Calculations on N2H4/Ru(0001) with 2.5 acac nm⁻² preadsorbed (1.59 nm² cell, acac: acetylacetonate) with optB88-vdW//rev-vdW-DF2 (remark: the same calculation in rev-vdW-DF2 missed its lab check on clean surfaces; the clean surface's cell may differ in width) yield an adsorption energy penalty vs. the clean surface (positive = weaker binding) of -0.64 eV.